{"formula": "MFM capacitor at 0 V (ferroelectric: Pca21 Hf0.5Zr0.5O2 (111), both electrodes: Ir (111))", "case": "6 cation planes thick, ordered alloy, fcc Ir strained to fit the film, abrupt single-domain model, polarization counted from cubic fluorite, with 1/2 O added for each outermost cation at its top interface, polarized away from the top interface", "xc": "r2SCAN+rVV10", "remark": "the same calculation in HSE06 missed its lab check", "φBn at the interface where P points from the electrode into the film [eV]": 2.92, "electron SBH at the interface on the head side of the polarization vector [eV]": 2.31, "hole barrier height for polarization directed away from the interface [eV]": 1.64, "p-type SBH (polarization into the interface) [eV]": 2.25}
{"formula": "a shorted capacitor of polar (Pca21) Hf0.5Zr0.5O2 (001) between Ti-ended TiN(111) electrodes", "case": "8 cation planes thick, ordered alloy, rock-salt TiN strained to fit the film, abrupt single-domain model, polarization counted from cubic fluorite, with W in place of all the outermost cations and 1 O added for each outermost cation at its top interface, polarized away from the top interface", "xc": "RPBE on r2SCAN+rVV10 geometries", "remark": "the same calculation in HSE06 missed its lab check; the film became distorted at an interface", "φBn at the interface where P points from the electrode into the film [eV]": 1.99, "electron SBH at the interface on the head side of the polarization vector [eV]": 0.30, "hole barrier height for polarization directed away from the interface [eV]": 2.15, "p-type SBH (polarization into the interface) [eV]": 3.84}